First-principles data

r²SCAN + harmonic transition-state theory predicts that a Si dangling bond back-bonded to three Si atoms near the Al2O3/Si(001) interface (0.9 Å into the Si from interface 1, the upper (001) face of Si against Al2O3, total charge 0, reaction: Si-H + H2O → Si-OH + H2) (remark: one path at one site in one model; a route with other bond changes is lower; only H's modes are counted; no tunnelling; not checked against measurements) has a hydrogen/deuterium rate ratio of the forward reaction at 125 °C of 4.4, a hydrogen/deuterium rate ratio of the forward reaction at 400 °C of 2.6, a KIE (kH/kD) of the reverse reaction at 125 °C of 2.3 and a KIE (kH/kD) of the reverse reaction at 400 °C of 2.1.
harmonic transition-state theory on optB88-vdW//rev-vdW-DF2 predicts that CCH2CH2C* + O* → CCH2CHC* + OH* on Ru(0001) (remark: the same calculation in rev-vdW-DF2 missed its lab check on barriers) has a log10 of the forward rate constant in s⁻¹ at 200 °C, per site at unit coverages of -3.2, a log10 of the forward rate constant in s⁻¹ at 300 °C, per site at unit coverages of -0.5, a log10 of the forward rate constant in s⁻¹ at 400 °C, per site at unit coverages of 1.5 and a lg(k_rev/s⁻¹) at 300 °C, site-normalised, unit coverages of 4.3.
ωB97M(2)//PBE0-D3(BJ) predicts that the gas-phase reaction Zn(OtBu)2 + H2O → Zn(OH)(OtBu) + tBuOH (remark: not checked against measurements; the saddle lies below the separated products; the reactants first form a complex; the barrier from the reactants' complex may be much higher) has a Δ‡H (one step, 298 K, from separated reactants) of -20.2 kJ mol⁻¹.
r²SCAN on r²SCAN+rVV10 geometries predicts that an O atom (bonded to C and Zn; one of 4 alike) of gaseous bis(acetylacetonato)zinc (Zn(acac)2) (isolated molecule) has a Bader atomic charge q(O) in the electronic ground state of -1.21 e and a net Bader charge of the core-ionized oxygen atom, core-hole charge included of -0.71 e.
r²SCAN+rVV10 gives W_3 on TiN(111):F, with F in all sites of the next N layer (lowest heaped or upright form) (remark: an idealized termination) a shortest W-W distance in the cluster of 2.26 Å, a closest contact with a surface F atom of 2.31 Å, a cluster net charge from Bader analysis of 0.67 e, a Hirshfeld-partitioned net spin moment on the supported cluster of 0.7 μ_B and an adhesion energy from a single-point free-cluster reference at the supported geometry (positive if bound) of 0.98 eV.
r²SCAN with HSE06 band edges predicts that Fe on Cu's site in Cu2O (Pn-3m) (with the pure elements as reservoirs) (remark: not checked against measurements) has a defect formation energy at mid-gap of 0.19 eV and a ground-state defect charge for EF − EV = Eg/2 of 1 e.
DD-PBE0 on HSE06 geometries predicts that a F_i-F_i pair in 4H-SiC (4H polytype, charge -1, spin 1/2, about Cs symmetry, nucleus: C with 3 Si at 1.81 to 1.86 Å, with the most spin) (remark: this charge is never the stable one) has an isotropic HFCC for ¹³C of 75.0 MHz, an axial component b of the carbon-13 hyperfine tensor (A∥ = a + 2b) of 68.4 MHz and a spin-up minus spin-down electron count in the atom's Voronoi cell of 0.692 electrons.
r²SCAN+rVV10 predicts that H2 adsorbed on AlN(0001), with NH2 on three in four of the top Al atoms and NH3 on the rest, carrying the product of N-H* + Mo(NtBu)2(NMe2)2 → N-Mo(NtBu)2(NMe2)* + HNMe2 (1.00 nm² cell) (remark: the polar slab has an unscreened field; the precursor's own reaction is doubtful) has a supercell dipole moment change due to adsorption, positive when the positive end points to the vacuum of 0.00 e Å, a ΔZPE for adsorption of 0.03 eV and a harmonic adsorption entropy at 250 °C and 1 bar of -53 J/(mol K).
LAK on r²SCAN geometries predicts that an O atom (bonded to 1 Ga and 3 Zn; 2.75 Å from the defect) at interstitial H (charge +1; as a hydroxyl; nearest metals Zn at 2.3 Å, Ga at 2.4 Å, Zn at 2.7 Å, In at 2.8 Å and Ga at 2.9 Å) in amorphous In-Ga-Zn oxide (In:Ga:Zn = 3:1:2) (remark: such values missed their lab check; a learned potential made the glass) has a ¹⁷O quadrupole coupling C_Q (eQV_zz/h) of -2.24 MHz.
LC-ωPBE-D3(BJ)/SMD//B3LYP-D4 predicts that Si(NH2)3–NHSi(CH3)3 + H3O⁺(aq) (Si–N acid hydrolysis, SiCN cluster model) (3 further explicit waters, etchant at 1 mol/L, associative path) (remark: this method missed its lab check) has a reactant-complex free energy at 25 °C, referenced to the free reactants of -31.3 kJ mol⁻¹, a free energy of the Si–O bond-forming transition state TS1 relative to the isolated reactants at 25 °C of -15.2 kJ mol⁻¹, a G_rel of the 1st intermediate (adduct, T = 25 °C, referenced to separated reactants) of -21.3 kJ mol⁻¹, a G(TS2) − G(separated reactants) for H transfer at 25 °C of -8.1 kJ mol⁻¹, a Gibbs energy ΔG of the 2nd intermediate (addition complex) relative to the infinitely separated reactants at 25 °C of -8.4 kJ mol⁻¹ and a Gibbs free energy of TS3 (2 H transfers) relative to the separated reactants at 25 °C of -8.7 kJ mol⁻¹.
r2SCAN meta-GGA predicts that an O atom (bonded to 3 In and 1 Zn; 2.94 Å from the defect) at an O vacancy (charge 0; the missing O was bonded to 1 In, 1 Ga and 2 Zn; nearest metals In at 1.7 Å, Ga at 1.7 Å, Zn at 2.4 Å, Zn at 2.8 Å and In at 3.6 Å) in amorphous InGaZnO4 (remark: such values missed their lab check; a learned potential made the glass) has a ¹⁷O quadrupole coupling C_Q (eQV_zz/h) of 1.31 MHz and a ηQ of 0.89.
RPBE gives Nb migration by the vacancy mechanism in Nb (Im-3m) (path: a nearest-neighbour hop) (remark: an unconfirmed saddle; the same calculation in PBEsol missed its lab check) a lowest eigenvalue of the saddle-point elastic dipole tensor relative to the orientation-averaged ground state (positive for lattice expansion) of -5.6 eV, a ΔP2 (ΔP1 ≤ ΔP2 ≤ ΔP3), principal values of the saddle-point elastic dipole minus the orientation-averaged ground-state dipole, positive = expansive of 2.8 eV and a highest principal value of the activation elastic dipole tensor (saddle point minus orientation-averaged ground state, positive for expansion) of 2.8 eV.
transition-state theory on r²SCAN+rVV10 gives the reaction O-H* + HfCp2Me2 → O-Hf(C5H5)2Me* + CH4 (HfCp2Me2 = bis(cyclopentadienyl)dimethylhafnium) at a full inhibitor layer of butanethiol (bound by BuSH + OH* → C4H9S* + H2O; 3.3 per nm²) on amorphous HfO2 with 6.7 OH per 100 Å² of surface (1.19 nm² cell, gas at 10 Pa) (remark: not checked against measurements; a spectator ligand has slipped on or left its metal; a surface atom is drawn up, over an unknown barrier; an unconfirmed saddle; one patch of a glass that a learned potential made; the separated products may be too high; with estimated vibrations) a log10 of the net rate per site in s⁻¹ at 150 °C, ignoring competing reactions of -22.9, a log10 of the net rate per site in s⁻¹ at 250 °C, ignoring competing reactions of -19.1 and a log10 of the net rate per site in s⁻¹ at 350 °C, ignoring competing reactions of -16.4.
harmonic transition-state theory on r²SCAN+rVV10//rev-vdW-DF2 gives cyclo[C(CH3)CH2CH2CH2CH2]* + * → cyclo[C(CH3)CH2CH2CH2CH]* + H* over Rh(211) (remark: the same calculation in rev-vdW-DF2 missed its lab check on barriers; the slab's lower magnetic state isn't used) a decadic logarithm of the forward rate coefficient in s⁻¹ at 200 °C of 13.0, a decadic logarithm of the forward rate coefficient in s⁻¹ at 300 °C of 13.1, a decadic logarithm of the forward rate coefficient in s⁻¹ at 400 °C of 13.1 and a lg(k_rev/s⁻¹) at 300 °C, site-normalised, unit coverages of 6.0.
rev-vdW-DF2//r²SCAN+rVV10 gives RuO4 adsorbed on a full inhibitor layer of butylphosphonic acid (bound by BuPO3H2 + OH* → PC4H10O3* + H2O; 0.7 per nm²) on methylated amorphous SiO2 with 2.8 Si-CH3/nm² and 1.4 OH/nm² (model of SiOCH) (1.45 nm² cell) (remark: not checked against measurements; one patch of a glass that a learned potential made; the slab may have a lower form) a molecular adsorption energy (negative if bound) of -0.32 eV.
ωB97M-V//ωB97X-D3(BJ) gives gaseous FeBr2(CO)2 (name: dibromodicarbonyliron) a Fe 3d contribution to the orbital occupied by the extra electron at the optimized anion geometry of 62 %, a C 2p contribution to the orbital occupied by the extra electron at the optimized anion geometry of 15 %, a Br 4p contribution to the orbital occupied by the extra electron at the optimized anion geometry of 12 %, an O 2p contribution to the orbital occupied by the extra electron at the optimized anion geometry of 9 % and an RMS radius of the excess-electron orbital in the relaxed anion of 1.6 Å.
ωB97M(2)//PBE0-D3(BJ) predicts that the gas-phase reaction W(NEt2)5 → W(NHEt)(NEt2)4 + C2H4 (remark: not checked against measurements) has a reaction enthalpy at 298 K of 45.8 kJ mol⁻¹.
DFT (PBEsol) gives wurtzite GaN doped with 8.33% Lu on the cation sites ((0001) film at +1% biaxial strain, one quasi-random Ga44Lu4N48 cell) (remark: not checked against measurements) a lattice constant a of 3.258 Å and a c lattice parameter of 5.181 Å.
RPBE on rescaled r²SCAN geometries predicts that S migration by the interstitial mechanism in Cu (Fm-3m) (remark: not checked against measurements; the small cell strains the saddle, raising its energy) has a migration energy for three-dimensional diffusion excluding zero-point energy of 0.54 eV and a 3D diffusion barrier with r2SCAN zero-point correction of 0.52 eV.
r²SCAN+rVV10//rev-vdW-DF2 gives MoO2Br on Mo(110) (remark: the same calculation in rev-vdW-DF2 missed its lab check on binding energies; some starts fell apart, so it may be short-lived) a ΔG_ads (harmonic approximation, 200 °C, 10 Pa) of -4.59 eV, a ΔG_ads (harmonic approximation, 300 °C, 10 Pa) of -4.29 eV and a ΔG_ads (harmonic approximation, 400 °C, 10 Pa) of -3.99 eV.
HSE06 on r²SCAN geometries gives an O atom (bonded to 4 Ga; 3.86 Å from the defect) at interstitial H (charge +1; as a hydroxyl; nearest metals Ga at 2.3 Å, Ga at 2.3 Å, Ga at 2.8 Å, Ga at 2.8 Å and Ga at 3.2 Å) in non-crystalline Ga2O3 (remark: such values missed their lab check; a learned potential made the glass) a ¹⁷O quadrupole coupling C_Q (eQV_zz/h) of -3.21 MHz.
PW6B95-D3(BJ)//ωB97X-D3(BJ) gives an intermediate in the insertion MoOCl3(g) + SiH2(g) → MoO(SiH2Cl)Cl2(g) (doublet, with both the old and the new bonds) (remark: not checked against measurements) a relative enthalpy at 298 K (vs. separated reactants) of -226.8 kJ mol⁻¹.
rev-vdW-DF2 gives outward migration of nitrogen at the Si-terminated (112) face of tetragonal MoSi2 (the most weakly bound atom of an adsorbed layer of 4.8 N atoms/nm² (4 per cell), with the others left on the surface, from its most stable site up to 2.15 Å deep to that on the surface) (remark: not checked against measurements) an overall energy barrier without zero-point correction of 0.48 eV, a zero-point energy correction to the barrier of -0.03 eV and an attempt frequency ν0 (T = 300 °C) of 1e+13 s⁻¹.
ωB97X-D3(BJ) predicts that gaseous Co(CO)(NO)(OH2)⁻ (doublet, in loosely held pieces, anion of: aqua(carbonyl)(nitrosyl)cobalt) has a Co–C separation of 1.710 Å and a Co–N separation of 1.796 Å.
DD-PBE0 gives N_O in amorphous In-Ga-Zn-O (In:Ga:Zn = 1:1:2) (at an O site originally bonded to Ga at 1.83 Å, Zn at 1.95 Å, Zn at 1.97 Å, Zn at 2.05 Å) (remark: a learned potential made the glass; not checked against measurements, and a related check on crystals missed; a single hole may be bound too weakly; one site in one model) a (1+/0) donor level below the conduction band of 2.00 eV, a (0/1-) acceptor level below the conduction band of 1.71 eV, a (1+/0) donor level above the valence band of 1.57 eV and a (0/1-) acceptor level above the valence band of 1.86 eV.
HSE06 on r²SCAN geometries gives β-Ga2O3 (C2/m) with La on 4.17% of the Ga sites (1.6×10²¹ cm⁻³) (periodic array of neutral dopants, site beside 6 O, at the undoped r2SCAN lattice, site symmetry m, no spin-orbit coupling) (remark: not checked against measurements) an EV(doped) − EV(undoped) with the host cores aligned of -0.004 eV, a Bloch character retained by the valence band edge of 80 %, a La share of the VB edge of 0.7 %, a dopant-induced CB edge shift (host-core reference) of 0.165 eV, a Bloch character retained by the conduction band edge of 91 % and an atom-projected weight of La at the conduction band edge EC of 0.4 %.
HSE06 hybrid DFT predicts that the Ta_Mo defect in 2H-MoS2 (remark: this method missed its lab check) has a highest stable charge state of 0.00 e and a lowest value of q among the stable charge states of -1 e.
unimolecular rate theory on PBE0-D3(BJ) predicts that gaseous NbCp(CO)4 (10 Pa in 100 Pa of N2) (remark: the same calculation in ωB97M-V missed its lab check on main-group rates; the fastest channel needs a change of spin, so may be far slower; a ground state's spin is unsure) has a log10 of an upper bound on the total one-step unimolecular decomposition rate in s⁻¹ at 100 °C of -7.8, a log10 of an upper bound on the total one-step unimolecular decomposition rate in s⁻¹ at 200 °C of -1.8, a log10 of an upper bound on the total one-step unimolecular decomposition rate in s⁻¹ at 300 °C of 2.0, a log10 of an upper bound on the total one-step unimolecular decomposition rate in s⁻¹ at 400 °C of 4.6 and a temperature at which the upper bound on the total single-step unimolecular decomposition rate constant reaches 0.01 s⁻¹ of 195 °C.
PBE0-D3(BJ)//ωB97X-D3(BJ) predicts that the gas-phase dissociative electron attachment e⁻ + AlMe(hfac) → Al(hfac)⁻ + CH3 (hfac: hexafluoroacetylacetonato) (remark: not checked against measurements) has a minimum energy thermochemically required for the reaction at 0 K of 0.73 eV.
RPBE//rev-vdW-DF2 predicts that Rh5Si3 (#55) has a ΔHf(298 K), harmonic approximation of -0.735 eV atom⁻¹.
ωB97M-V/SMD//B3LYP-D4 predicts that the aqueous cleavage of the Si-O bond of Si(CH3)3-OSiH3 (a cluster model of a low-k organosilicate) by water (helped by F⁻) (3 further explicit waters, etchant at 1 mol/L, direct path with no adduct) (remark: this method missed its lab check) has an electronic energy of the pre-reaction complex with respect to the separated reactants of -30.0 kJ mol⁻¹, an electronic energy of the transition state relative to the separated reactants (Si-O forms, Si-O breaks and H transfer) of 53.5 kJ/mol and an Eel(product complex) − Eel(separated reactants) of -24.1 kJ mol⁻¹.
rev-vdW-DF2 gives solid Mo(C8H10)(CO)3 (C8H10 has SMILES Cc1cccc(C)c1) (molecular crystal, space group P21/m, 2 formula units per primitive cell, hypothetical packing copied from the Cr analogue) a mean Mo-C bond length of 2.248 Å, a shortest non-bonded O...H distance between molecules of 2.34 Å, a shortest non-bonded C...H distance between molecules of 2.62 Å, a shortest non-bonded O...C distance between molecules of 3.14 Å and a shortest non-bonded Mo...C distance between molecules of 4.19 Å.